Computed values

DFT-PBEsol run on MoFeGa in No. 189, neutral Mo monovacancy (V_Mo), 27-atom supercell, referenced to the pure elements finished: formation energy = 2.19 eV